First-principles data

Formula	Space group	Case	Theory	Magnetic moment of Fe (in the lowest state) [μB]
V2N	P-31m, No. 162	vacancy-mediated migration of iron, on the V sublattice, in a pair with one V vacancy	optB86b-vdW on r2SCAN geometries	1.07
TiC	Fm-3m, No. 225	vacancy-mediated migration of iron, substitutional on the C site, paired with V_C	PBEsol on r2SCAN geometries	0